Computed values

HgI$_2$Cl$_8$ [C2/c]; r²SCAN+rVV10; principal EFG component V$_{zz}$ at the Hg site: -32.2 ×10²¹ V/m²; mercury electric field gradient (EFG) asymmetry parameter: 0.02; Hg quadrupolar coupling constant C$_Q$ (absolute value): 301 MHz; Hg NQR frequency ν$_{NQR}$ (highest line): 151 MHz